DFT results

substitutional Pt impurity at a lattice site 4.2 Å beneath the (0001) surface of Ru by BEEF-vdW on rescaled rev-vdW-DF2 geometries (remark: the same calculation in rev-vdW-DF2 missed its lab check on pure metals) → substitution energy (Pt taken from solid Pt, Ru returned to solid Ru) -0.02 eV
the reaction TiHCl3* → TiCl3* + H* on Al-terminated γ-TiAl(110) by RPBE//rev-vdW-DF2 → activation barrier from the adsorbed reactant 0.59 eV
4H-SiC/SiO2 heterostructure formed on the polar faces (model no. 4), C atom (bonded to 3 C at 1.63 to 1.64 Å and 1 Cl at 1.79 Å; bonded to the added Cl; 0.9 Å into the 4H-SiC from the interface at the Si face (0001) of 4H-SiC) at a C dangling bond (backed by three C, a C on a Si site of the top layer) with added Cl (charge 0; at the interface at the Si face (0001) of 4H-SiC) in a stack by r²SCAN ΔSCF on HSE06 geometries (remark: atoms' shifts narrowly missed their lab check; one small model of the interface) → core-level C 1s binding-energy shift (relative to the mean line inside the 4H-SiC without the defect) 4.09 eV
an O vacancy with added S near the interface of amorphous SiO2 on amorphous InGaZnO4 (model 2), 0.4 Å into the amorphous SiO2 from interface 1 by r2SCAN (remark: one site in one model; includes a wider rearrangement of the stack; not checked against measurements) → passivation reaction energy (negative if exothermic) exchanging atoms with orthorhombic S8 (Fermi level at mid-gap of amorphous InGaZnO4) -1.51 eV, passivation reaction energy (negative if exothermic) from H2S, releasing H2 (Fermi level at mid-gap of amorphous InGaZnO4) -1.22 eV